Simulation summary

H-covered Si(001)-(2×1) with rebonded SB step edges, apart from the reacting sites, reaction GeH2(g) → GeH2* (addition to dangling bonds; the Ge atom bridges the two sites) at two neighbouring rebonded atoms at a step's foot (bare Si and bare Si), 4.73 nm² simulation cell
functional: r2SCAN+rVV10
final-state Ge–Si bond length (shorter of the two bonds formed): 2.46 angstrom
length of the longer of the two newly formed Ge–Si bonds in the product: 2.47 angstrom